When a Br atom (in Br2Sb; bonded to Sb; one of 2 alike) of the adsorbed product of the step O-H* + SbBr3 → O-SbBr2* + HBr on SiO2(101) (α-cristobalite, single SiOH: 4.9 nm⁻²) (surface coverage 0.61 nm⁻²) is calculated with PBEsol ΔSCF on r2SCAN+rVV10 geometries (remark: its lab check passed, but had no case like this; the product may have lower forms; less sure, as electrons probably drifted into a level that the hole pulls down), the EB(Br 3d5/2) (adsorbate-free surface E_vac = 0, calibrated to one experimental line) is 74.91 eV.